Calculated properties

crystal; symmetry; functional; result
Sc5Ge2Sb2; Cmce; r2SCAN; "electrons per atom (filled shells, Sb 5s) 1.6; band centre from the Fermi level (filled shells, Sb 5s) -9.87 eV; electrons per atom (filled shells, Sb 5p) 4.0; band centre from the Fermi level (filled shells, Sb 5p) -3.05 eV"
Sn3Pd12Zr; P4/mmm; r2SCAN; "electrons per atom (filled shells, Zr 4d) 2.7; band centre from the Fermi level (filled shells, Zr 4d) -3.25 eV; electrons per atom (filled shells, Pd 4d) 9.3; band centre from the Fermi level (filled shells, Pd 4d) -3.03 eV; electrons per atom (filled shells, Sn 5s) 1.4; band centre from the Fermi level (filled shells, Sn 5s) -7.75 eV"
InLa2TlO6; P21/c; r2SCAN; "electrons per atom (filled shells, O 2p) 4.9; band centre from the valence band top (filled shells, O 2p) -1.69 eV"
RuCa3LiO6; R-3c; r2SCAN; "electrons per atom (filled shells, Ru 4d) 5.6; band centre from the valence band top (filled shells, Ru 4d) -4.20 eV; electrons per atom (filled shells, O 2p) 5.2; band centre from the valence band top (filled shells, O 2p) -2.44 eV"
Ca2YSbO6; Pc; r2SCAN; "electrons per atom (filled shells, Y 4d) 1.2; band centre from the valence band top (filled shells, Y 4d) -2.10 eV; electrons per atom (filled shells, Sb 5s) 0.7; band centre from the valence band top (filled shells, Sb 5s) -7.00 eV; electrons per atom (filled shells, Sb 5p) 1.0; band centre from the valence band top (filled shells, Sb 5p) -3.88 eV"
Rh7Ru2Ni2; P-1; r2SCAN; "electrons per atom (filled shells, Ni 3d) 8.7; band centre from the Fermi level (filled shells, Ni 3d) -2.03 eV; electrons per atom (filled shells, Ru 4d) 7.1; band centre from the Fermi level (filled shells, Ru 4d) -3.23 eV; electrons per atom (filled shells, Rh 4d) 8.2; band centre from the Fermi level (filled shells, Rh 4d) -3.18 eV"
Ba2Sn3; Cmce; r2SCAN; "electrons per atom (filled shells, Ba 5p) 6.0; band centre from the Fermi level (filled shells, Ba 5p) -14.01 eV; electrons per atom (filled shells, Sn 5s) 1.6; band centre from the Fermi level (filled shells, Sn 5s) -6.97 eV; electrons per atom (filled shells, Sn 5p) 3.2; band centre from the Fermi level (filled shells, Sn 5p) -2.08 eV"
Ca3Mg8Zn3; Immm; r2SCAN; "electrons per atom (filled shells, Zn 3d) 10; band centre from the Fermi level (filled shells, Zn 3d) -7.41 eV"
Na2Pd(OH)6; P-3; r²SCAN+rVV10; "electrons per atom (filled shells, Pd 4d) 7.9; band centre from the valence band top (filled shells, Pd 4d) -3.26 eV; electrons per atom (filled shells, O 2p) 5.0; band centre from the valence band top (filled shells, O 2p) -2.97 eV; electrons per atom (filled shells, H 1s) 0.3; band centre from the valence band top (filled shells, H 1s) -5.62 eV"
PdRhMo2; P4/mmm; r2SCAN; "electrons per atom (filled shells, Mo 4d) 5.1; band centre from the Fermi level (filled shells, Mo 4d) -2.82 eV; electrons per atom (filled shells, Rh 4d) 8.1; band centre from the Fermi level (filled shells, Rh 4d) -3.43 eV; electrons per atom (filled shells, Pd 4d) 9.1; band centre from the Fermi level (filled shells, Pd 4d) -3.90 eV"
TaUNa2O6; P4mm; r²SCAN+U; "electrons per atom (filled shells, U 6d) 1.7; band centre from the valence band top (filled shells, U 6d) -4.16 eV; electrons per atom (filled shells, U 5f) 2.6; band centre from the valence band top (filled shells, U 5f) -1.68 eV; electrons per atom (filled shells, Ta 5d) 2.4; band centre from the valence band top (filled shells, Ta 5d) -4.38 eV"
C15H14O2S; P-1; r²SCAN+rVV10; "electrons per atom (filled shells, S 3p) 3.8; band centre from the valence band top (filled shells, S 3p) -3.71 eV"
VCr3Al2C2; P3m1; r2SCAN; "electrons per atom (filled shells, C 2p) 3.2; band centre from the Fermi level (filled shells, C 2p) -4.89 eV"
GaNiCoSc2; Imm2; r2SCAN; "electrons per atom (filled shells, Sc 3d) 1.9; band centre from the Fermi level (filled shells, Sc 3d) -2.03 eV; electrons per atom (filled shells, Co 3d) 8.0; band centre from the Fermi level (filled shells, Co 3d) -1.58 eV; electrons per atom (filled shells, Ni 3d) 8.9; band centre from the Fermi level (filled shells, Ni 3d) -2.24 eV"
AuNb; Cmme; r2SCAN; "electrons per atom (filled shells, Nb 4d) 4.2; band centre from the Fermi level (filled shells, Nb 4d) -2.08 eV; electrons per atom (filled shells, Au 5d) 9.6; band centre from the Fermi level (filled shells, Au 5d) -4.96 eV"
Na4Ce3NpS8; R-3m; r2SCAN; "electrons per atom (filled shells, Ce 5d) 1.7; electrons per atom (filled shells, Ce 4f) 1.2; band centre from the valence band top (filled shells, Ce 4f) -0.31 eV; electrons per atom (filled shells, Np 6d) 1.9; electrons per atom (filled shells, Np 5f) 4.2; band centre from the valence band top (filled shells, Np 5f) -0.82 eV"
CoBiBa2O5; Cmc21; r²SCAN+U; "electrons per atom (filled shells, Co 3d) 6.9; band centre from the valence band top (filled shells, Co 3d) -4.56 eV; electrons per atom (filled shells, O 2p) 5.2; band centre from the valence band top (filled shells, O 2p) -2.17 eV"
AlNb5As2; I4/mcm; r2SCAN; "electrons per atom (filled shells, Nb 4d) 4.4; band centre from the Fermi level (filled shells, Nb 4d) -2.44 eV; electrons per atom (filled shells, Al 3p) 2.2; band centre from the Fermi level (filled shells, Al 3p) -3.20 eV; electrons per atom (filled shells, As 4s) 1.4; band centre from the Fermi level (filled shells, As 4s) -12.37 eV"
Ti2CN; P4/mmm; r2SCAN; "electrons per atom (filled shells, Ti 3d) 2.6; band centre from the Fermi level (filled shells, Ti 3d) -3.93 eV; electrons per atom (filled shells, C 2p) 3.4; band centre from the Fermi level (filled shells, C 2p) -3.77 eV; electrons per atom (filled shells, N 2p) 4.2; band centre from the Fermi level (filled shells, N 2p) -5.17 eV"
AgTl2K3Cl6; C2/m; r²SCAN+rVV10; "electrons per atom (filled shells, K 3p) 6.0; band centre from the valence band top (filled shells, K 3p) -12.08 eV; electrons per atom (filled shells, Tl 6s) 1.9; band centre from the valence band top (filled shells, Tl 6s) -3.05 eV; electrons per atom (filled shells, Tl 6p) 0.8; electrons per atom (filled shells, Ag 4d) 10"
Mo2W5V5; C2/m; r2SCAN; "electrons per atom (filled shells, V 3d) 3.9; band centre from the Fermi level (filled shells, V 3d) -1.55 eV; electrons per atom (filled shells, W 5d) 5.0; band centre from the Fermi level (filled shells, W 5d) -2.48 eV; electrons per atom (filled shells, Mo 4d) 5.3; band centre from the Fermi level (filled shells, Mo 4d) -2.40 eV"
Sn3GeO5; P21; r2SCAN; "electrons per atom (filled shells, Ge 4p) 1.0; band centre from the valence band top (filled shells, Ge 4p) -5.88 eV; electrons per atom (filled shells, O 2p) 5.0; band centre from the valence band top (filled shells, O 2p) -4.44 eV"
Pd4Ni3Co; C2/m; r2SCAN; "electrons per atom (filled shells, Co 3d) 7.6; band centre from the Fermi level (filled shells, Co 3d) -2.82 eV; electrons per atom (filled shells, Ni 3d) 8.7; band centre from the Fermi level (filled shells, Ni 3d) -1.98 eV; electrons per atom (filled shells, Pd 4d) 9.3; band centre from the Fermi level (filled shells, Pd 4d) -3.31 eV"
C7H5ClN2O2; P-1; r²SCAN+rVV10; "electrons per atom (filled shells, N 2p) 3.5; band centre from the valence band top (filled shells, N 2p) -5.00 eV; electrons per atom (filled shells, Cl 3p) 5.0; band centre from the valence band top (filled shells, Cl 3p) -3.75 eV"
Ga9Mg2La3; Immm; r2SCAN; "electrons per atom (filled shells, Ga 4p) 2.2; band centre from the Fermi level (filled shells, Ga 4p) -3.05 eV"
Gd2CuSi3; Fmmm; r2SCAN; "electrons per atom (filled shells, Gd 5d) 2.3; band centre from the Fermi level (filled shells, Gd 5d) -2.58 eV; electrons per atom (filled shells, Gd 4f) 7.0; band centre from the Fermi level (filled shells, Gd 4f) -5.34 eV; electrons per atom (filled shells, Cu 3d) 9.7; band centre from the Fermi level (filled shells, Cu 3d) -4.00 eV"
SnGa11Ag; C2/m; r2SCAN; "electrons per atom (filled shells, Sn 5s) 1.5; band centre from the Fermi level (filled shells, Sn 5s) -6.52 eV; electrons per atom (filled shells, Sn 5p) 2.2; band centre from the Fermi level (filled shells, Sn 5p) -3.10 eV"
TcRu3; P63/mmc; r2SCAN; "electrons per atom (filled shells, Tc 4d) 5.9; band centre from the Fermi level (filled shells, Tc 4d) -3.06 eV; electrons per atom (filled shells, Ru 4d) 7.2; band centre from the Fermi level (filled shells, Ru 4d) -3.12 eV"
Pb3NiTm5; P63/mcm; r2SCAN; "electrons per atom (filled shells, Pb 6p) 3.1; band centre from the Fermi level (filled shells, Pb 6p) -2.36 eV"
SnZn2Sr2; C2/m; r2SCAN; "electrons per atom (filled shells, Zn 3d) 10; band centre from the Fermi level (filled shells, Zn 3d) -7.38 eV; electrons per atom (filled shells, Sn 5s) 1.7; band centre from the Fermi level (filled shells, Sn 5s) -7.27 eV; electrons per atom (filled shells, Sn 5p) 4.2; band centre from the Fermi level (filled shells, Sn 5p) -1.99 eV"
Co12GdB6; R-3m; r2SCAN; "electrons per atom (filled shells, Gd 5d) 2.1; band centre from the Fermi level (filled shells, Gd 5d) -3.03 eV; electrons per atom (filled shells, Gd 4f) 7.0; band centre from the Fermi level (filled shells, Gd 4f) -5.17 eV; electrons per atom (filled shells, Co 3d) 7.8; band centre from the Fermi level (filled shells, Co 3d) -2.33 eV"
Ta3AlS6; P63/mcm; r2SCAN; "electrons per atom (filled shells, Al 3p) 1.7; electrons per atom (filled shells, Ta 5d) 4.0; band centre from the Fermi level (filled shells, Ta 5d) -3.99 eV; electrons per atom (filled shells, S 3p) 4.5; band centre from the Fermi level (filled shells, S 3p) -5.06 eV"